{"formula": "tetragonal Ba₃Ta₂N₅F₂", "sg": "I4/mmm, #139", "xc": "DFT-r2SCAN", "mean Bader basin volume (Ba) [Å³]": 23.2, "mean Bader basin volume (Ta) [Å³]": 10.6, "mean Bader basin volume (N) [Å³]": 14.1, "mean Bader basin volume (F) [Å³]": 16.5}
{"formula": "cubic SrNi₄Bi₁₂", "sg": "Im3̄, #204", "xc": "r2SCAN+rVV10", "mean Bader basin volume (Sr) [Å³]": 20.4, "mean Bader basin volume (Ni) [Å³]": 15.0, "mean Bader basin volume (Bi) [Å³]": 30.5}
{"formula": "trigonal Ni₂Al₂Si", "sg": "P3̄m1, #164", "xc": "DFT-r2SCAN", "mean Bader basin volume (Ni) [Å³]": 18.6, "mean Bader basin volume (Al) [Å³]": 6.6, "mean Bader basin volume (Si) [Å³]": 14.2}
{"formula": "rhombohedral Hf₂AgZn₁₆", "sg": "R3m, #160", "xc": "DFT-r2SCAN", "mean Bader basin volume (Hf) [Å³]": 16.8, "mean Bader basin volume (Ag) [Å³]": 18.3, "mean Bader basin volume (Zn) [Å³]": 14.2}
{"formula": "orthorhombic Sr₂Pd₄Bi₃", "sg": "Cmce, #64", "xc": "DFT-r2SCAN", "mean Bader basin volume (Sr) [Å³]": 19.5, "mean Bader basin volume (Pd) [Å³]": 22.9, "mean Bader basin volume (Bi) [Å³]": 27.8}
{"formula": "tetragonal EuCdBi₂", "sg": "I4/mmm, #139", "xc": "r2SCAN+rVV10", "mean Bader basin volume (Eu) [Å³]": 21.7, "mean Bader basin volume (Cd) [Å³]": 23.5, "mean Bader basin volume (Bi) [Å³]": 35.7}
{"formula": "tetragonal Mg₂Ga₅", "sg": "I4/mmm, #139", "xc": "DFT-r2SCAN", "mean Bader basin volume (Mg) [Å³]": 6.4, "mean Bader basin volume (Ga) [Å³]": 23.4}
{"formula": "tetragonal V₈Pt", "sg": "I4/mmm, #139", "xc": "DFT-r2SCAN", "mean Bader basin volume (V) [Å³]": 12.4, "mean Bader basin volume (Pt) [Å³]": 21.1}
{"formula": "orthorhombic HfAu₄Ga", "sg": "Cmmm, #65", "xc": "DFT-r2SCAN", "mean Bader basin volume (Hf) [Å³]": 12.6, "mean Bader basin volume (Au) [Å³]": 20.0, "mean Bader basin volume (Ga) [Å³]": 13.2}
{"formula": "Y4ZnPSe2", "sg": "P2/m", "xc": "DFT-r2SCAN", "mean Bader basin volume (Y) [Å³]": 16.2, "mean Bader basin volume (Zn) [Å³]": 31.5, "mean Bader basin volume (P) [Å³]": 31.4, "mean Bader basin volume (Se) [Å³]": 32.0}
{"formula": "tetragonal YB₄", "sg": "P4/mbm, #127", "xc": "DFT-r2SCAN", "mean Bader basin volume (Y) [Å³]": 13.9, "mean Bader basin volume (B) [Å³]": 9.2}
{"formula": "hexagonal GdScO₃", "sg": "P6₃/mmc, #194", "xc": "DFT-r2SCAN", "mean Bader basin volume (Gd) [Å³]": 14.3, "mean Bader basin volume (Sc) [Å³]": 9.3, "mean Bader basin volume (O) [Å³]": 15.3}
{"formula": "rhombohedral Co₃Sn₂Se₂", "sg": "R3̄m, #166", "xc": "DFT-r2SCAN", "mean Bader basin volume (Co) [Å³]": 12.2, "mean Bader basin volume (Sn) [Å³]": 19.3, "mean Bader basin volume (Se) [Å³]": 20.3}
{"formula": "tetragonal Fr₄Pa₃O₁₀", "sg": "I4/mmm, #139", "xc": "DFT-r2SCAN", "mean Bader basin volume (Fr) [Å³]": 34.2, "mean Bader basin volume (Pa) [Å³]": 15.8, "mean Bader basin volume (O) [Å³]": 14.9}
{"formula": "tetragonal BaPdAuSn₂", "sg": "P4/nmm, #129", "xc": "DFT-r2SCAN", "mean Bader basin volume (Ba) [Å³]": 26.7, "mean Bader basin volume (Pd) [Å³]": 23.5, "mean Bader basin volume (Au) [Å³]": 28.8, "mean Bader basin volume (Sn) [Å³]": 24.3}
{"formula": "defect chalcopyrite HgIn2Te4", "sg": "I-4", "xc": "r2SCAN+rVV10", "mean Bader basin volume (Hg) [Å³]": 29.4, "mean Bader basin volume (In) [Å³]": 24.6, "mean Bader basin volume (Te) [Å³]": 41.8}
{"formula": "hexagonal La₂Sc", "sg": "P6̄2m, #189", "xc": "DFT-r2SCAN", "mean Bader basin volume (La) [Å³]": 34.8, "mean Bader basin volume (Sc) [Å³]": 29.3}
{"formula": "monoclinic ordered Li₃Mg₁.₅Zn₀.₅", "sg": "P2₁/m, #11", "xc": "DFT-r2SCAN", "mean Bader basin volume (Li) [Å³]": 4.1, "mean Bader basin volume (Mg) [Å³]": 39.0, "mean Bader basin volume (Zn) [Å³]": 46.3}
{"formula": "triclinic C₁₂H₂₆Cl₂N₂O₄Pd", "sg": "P1̄, #2", "xc": "r2SCAN+rVV10", "mean Bader basin volume (N) [Å³]": 9.0, "mean Bader basin volume (H) [Å³]": 5.8, "mean Bader basin volume (Pd) [Å³]": 16.2, "mean Bader basin volume (C) [Å³]": 7.3, "mean Bader basin volume (O) [Å³]": 13.0, "mean Bader basin volume (Cl) [Å³]": 29.5}
{"formula": "trigonal Li₂ZrN₂", "sg": "P3̄m1, #164", "xc": "DFT-r2SCAN", "mean Bader basin volume (Li) [Å³]": 3.0, "mean Bader basin volume (Zr) [Å³]": 10.8, "mean Bader basin volume (N) [Å³]": 16.9}
{"formula": "tetragonal La₂Ni₄PdAs₃", "sg": "P4̄m2, #115", "xc": "DFT-r2SCAN", "mean Bader basin volume (La) [Å³]": 20.2, "mean Bader basin volume (Ni) [Å³]": 13.3, "mean Bader basin volume (Pd) [Å³]": 17.9, "mean Bader basin volume (As) [Å³]": 19.4}
{"formula": "hexagonal Y₃NiHg₂In₃", "sg": "P6̄2m, #189", "xc": "DFT-r2SCAN", "mean Bader basin volume (Y) [Å³]": 16.7, "mean Bader basin volume (Ni) [Å³]": 18.5, "mean Bader basin volume (Hg) [Å³]": 31.5, "mean Bader basin volume (In) [Å³]": 24.7}
{"formula": "UPo3", "sg": "P21/m", "xc": "r2SCAN+rVV10", "mean Bader basin volume (U) [Å³]": 23.3, "mean Bader basin volume (Po) [Å³]": 40.7}
{"formula": "tetragonal Y₂AgAu₃", "sg": "P4mm, #99", "xc": "DFT-r2SCAN", "mean Bader basin volume (Y) [Å³]": 14.5, "mean Bader basin volume (Ag) [Å³]": 21.7, "mean Bader basin volume (Au) [Å³]": 25.1}
{"formula": "Pb3(AsO4)Br3", "sg": "R3m", "xc": "r2SCAN+rVV10", "mean Bader basin volume (Pb) [Å³]": 25.9, "mean Bader basin volume (As) [Å³]": 7.6, "mean Bader basin volume (O) [Å³]": 15.5, "mean Bader basin volume (Br) [Å³]": 41.3}
{"formula": "orthorhombic Sc₁₃Os₃Br₁₆", "sg": "Pnnm, #58", "xc": "r2SCAN+rVV10", "mean Bader basin volume (Sc) [Å³]": 11.8, "mean Bader basin volume (Os) [Å³]": 31.6, "mean Bader basin volume (Br) [Å³]": 37.9}
{"formula": "orthorhombic Sr₄AsS₂", "sg": "Cmcm, #63", "xc": "r2SCAN+rVV10", "mean Bader basin volume (Sr) [Å³]": 21.6, "mean Bader basin volume (As) [Å³]": 49.6, "mean Bader basin volume (S) [Å³]": 36.2}
{"formula": "La3FeBi", "sg": "P63/mmc", "xc": "r2SCAN+rVV10", "mean Bader basin volume (La) [Å³]": 26.0, "mean Bader basin volume (Fe) [Å³]": 19.0, "mean Bader basin volume (Bi) [Å³]": 45.3}
{"formula": "orthorhombic K₂Hg₃Sn₂S₈", "sg": "Aea2, #41", "xc": "r2SCAN+rVV10", "mean Bader basin volume (K) [Å³]": 20.9, "mean Bader basin volume (Hg) [Å³]": 25.1, "mean Bader basin volume (Sn) [Å³]": 17.6, "mean Bader basin volume (S) [Å³]": 31.1}
{"formula": "monoclinic Li₃AgPu₂Se₆", "sg": "C2/m, #12", "xc": "DFT-r2SCAN", "mean Bader basin volume (Li) [Å³]": 4.1, "mean Bader basin volume (Ag) [Å³]": 20.0, "mean Bader basin volume (Pu) [Å³]": 19.7, "mean Bader basin volume (Se) [Å³]": 33.8}
{"formula": "monoclinic Hf₄Zr₃N₈", "sg": "C2/m, #12", "xc": "DFT-r2SCAN", "mean Bader basin volume (Hf) [Å³]": 10.8, "mean Bader basin volume (Zr) [Å³]": 11.3, "mean Bader basin volume (N) [Å³]": 13.6}
{"formula": "trigonal MnPt₂O₆", "sg": "P3̄1m, #162", "xc": "DFT-r2SCAN", "mean Bader basin volume (Mn) [Å³]": 7.3, "mean Bader basin volume (Pt) [Å³]": 11.8, "mean Bader basin volume (O) [Å³]": 10.0}